Simulation summary

orthorhombic Y₃Pd₄As₄ (Immm, orthorhombic) by r²SCAN → interband ε2 (3 eV) 14, interband ε2 (5 eV) 7.7
monoclinic cesium fluorochromate (Cc, monoclinic) by r²SCAN → formation energy -2.21 eV per atom
monoclinic C₁₂H₁₄Cr₂N₂O₇ (P2₁, monoclinic) by r2SCAN+rVV10 → electrons per atom (filled shells, N 2p) 3.1, band centre from the valence band top (filled shells, N 2p) -6.35 eV, electrons per atom (filled shells, H 1s) 0.7, band centre from the valence band top (filled shells, H 1s) -5.44 eV, electrons per atom (filled shells, Cr 3d) 3.9, band centre from the valence band top (filled shells, Cr 3d) -3.28 eV
ScRuSi2 (Pnma) by r²SCAN → mean Bader basin volume (Sc) 10.4 Å³, mean Bader basin volume (Ru) 19.2 Å³, mean Bader basin volume (Si) 16.1 Å³